Relaxed structures from a DFT study of the aqueous equilibrium [TiO(SO4)(H2O)4] + HSO4⁻ + H⁺ ⇌ [Ti(SO4)2(H2O)4] + H2O; ligand, in any protonation state: sulfate

They can include metastable forms and fragments. Learned potentials proposed many of the starting structures.

A dissolved species (8 H, 12 O, 2 S and 1 Ti atoms, singlet), relaxed in B3LYP-D4 in a continuum of water:
23
pbc="F F F"
Ti 0.539 -0.107 -0.913
O -0.343 -1.669 -0.435
S -1.701 -2.15 0.22
O -1.859 -3.534 -0.161
O -2.719 -1.248 -0.328
O -1.519 -1.979 1.669
O -0.177 0.883 0.711
S -0.03 1.071 2.195
O -1.249 0.311 2.806
O 1.201 0.426 2.636
O -0.191 2.445 2.58
O 1.098 1.842 -1.403
O 2.141 -0.426 0.31
O 1.492 -0.645 -2.293
O -1.244 0.374 -1.834
H -1.373 -0.612 2.383
H 1.333 2.075 -2.317
H 0.645 2.607 -1.008
H 3.058 -0.336 0.001
H 2.073 -0.148 1.259
H 2.318 -0.399 -2.743
H -2.01 -0.093 -1.401
H -1.483 1.312 -1.936

A dissolved species with 12 outer waters (32 H, 24 O, 2 S and 1 Ti atoms, singlet), relaxed in B3LYP-D4 in a continuum of water:
59
pbc="F F F"
Ti -0.72 -0.237 -0.246
O -1.702 -1.526 0.711
S -2.923 -1.639 1.681
O -3.38 -3.015 1.598
O -3.909 -0.666 1.19
O -2.43 -1.3 3.022
O -0.957 1.082 1.35
S -0.438 1.384 2.716
O -1.624 1.071 3.683
O 0.672 0.496 3.037
O -0.166 2.793 2.876
O 0.077 1.433 -1.114
O 1.034 -0.686 0.66
O -0.251 -1.134 -1.702
O -2.545 0.462 -0.853
H -1.993 0.142 3.489
H 0.729 1.257 -1.838
H 0.372 2.234 -0.566
H 1.911 -0.415 0.169
H 1.101 -0.367 1.594
H 0.474 -0.847 -2.323
H -3.272 0.252 -0.221
H -2.618 1.409 -1.165
O -1.121 5.208 -0.666
H -1.659 4.514 -1.106
H -0.888 5.833 -1.37
O 3.436 2.634 0.092
H 3.955 3.145 -0.547
H 2.545 3.052 0.093
O 1.734 0.203 -2.841
H 2.451 0.075 -2.17
H 2.151 0.335 -3.705
O 0.798 3.529 0.254
H 0.537 3.424 1.191
H 0.194 4.233 -0.1
O 5.134 -1.609 0.195
H 5.886 -1.647 -0.416
H 4.721 -2.511 0.157
O 1.283 -3.573 0.745
H 1.197 -2.602 0.802
H 0.707 -3.811 -0.024
O -2.82 -4.714 -0.558
H -3.51 -4.579 -1.225
H -3.056 -4.107 0.176
O 3.896 -4.037 0.153
H 3.923 -4.436 -0.73
H 2.931 -3.887 0.339
O -0.313 -3.991 -1.464
H -0.36 -3.032 -1.648
H -1.222 -4.236 -1.164
O -2.311 2.915 -1.83
H -2.806 3.072 -2.65
H -1.423 2.63 -2.112
O 3.136 0.017 -0.559
H 3.321 0.961 -0.311
H 3.925 -0.533 -0.299
O -4.35 2.035 2.02
H -4.199 1.1 1.78
H -5.265 2.207 1.753

A dissolved species with 12 outer waters (32 H, 24 O, 2 S and 1 Ti atoms, singlet), relaxed in B3LYP-D4 in a continuum of water:
59
pbc="F F F"
Ti -0.483 0.381 -0.062
O -1.734 -0.903 0.568
S -3.233 -0.977 0.976
O -3.61 -2.38 0.889
O -3.948 -0.12 0.023
O -3.322 -0.474 2.357
O -1.379 1.769 1.136
S -1.436 2.405 2.486
O -2.811 1.947 3.071
O -0.365 1.892 3.326
O -1.507 3.843 2.382
O 0.49 1.999 -0.713
O 0.741 0.122 1.586
O 0.669 -0.671 -0.913
O -1.908 0.773 -1.455
H -3.027 0.981 2.809
H 1.117 1.956 -1.5
H 0.124 2.93 -0.598
H 1.699 -0.05 1.364
H 0.643 0.732 2.353
H 1.639 -0.702 -0.662
H -2.806 0.543 -1.095
H -1.973 1.715 -1.86
O 2.095 1.864 -2.766
H 2.042 0.979 -3.163
H 3.027 1.965 -2.514
O 0.182 -3.428 -0.3
H 0.339 -2.504 -0.582
H -0.72 -3.635 -0.656
O -2.342 -3.705 -1.315
H -2.264 -2.977 -1.975
H -2.857 -3.316 -0.58
O 2.63 -3.545 3.331
H 1.735 -3.225 3.045
H 2.883 -2.969 4.067
O 3.914 -2.998 0.951
H 3.477 -3.629 0.329
H 3.524 -3.209 1.834
O 0.215 -2.703 2.391
H 0.155 -3.045 1.467
H 0.277 -1.739 2.267
O -2.151 3.162 -2.354
H -1.653 3.711 -1.7
H -1.713 3.312 -3.206
O 2.534 -4.731 -0.717
H 2.775 -4.671 -1.653
H 1.638 -4.314 -0.652
O 0.862 6.581 -0.813
H 0.641 7.032 -1.644
H 1.81 6.386 -0.886
O 2.967 -0.602 0.376
H 3.367 -1.501 0.593
H 3.7 -0.008 0.158
O -0.628 4.347 -0.401
H -0.979 4.396 0.508
H -0.087 5.165 -0.545
O -1.978 -1.621 -3.148
H -1.886 -0.784 -2.652
H -1.112 -1.754 -3.563
